{"compound": "Al3Be2GaO8", "space_group": "#6", "method": "HSE06+D4", "remark": "doubtful: it includes the strain energy of another functional's geometry", "energy relative to the composition-weighted average of BeGa2O4 and BeAl2O4 in their P21/m forms [meV atom⁻¹]": 6.173}